Crystal  Symmetry  Case  Method  Remark  Result
PdNi2Sn4  R-3m, #166  (0001)-oriented surface, 8.9 Å thin film  HISS  -  density of states within about 0.2 eV of the Fermi energy 0.412 states/eV per atom
Ti4Co3Pd  R-3m  (11-20) surface, 8.5 Å film  r²SCAN  doubtful  density of states within about 0.2 eV of the Fermi energy 0.832 states/eV per atom; spin polarisation near the Fermi level 5.82 %; maximum local spin moment 1.538 μ_B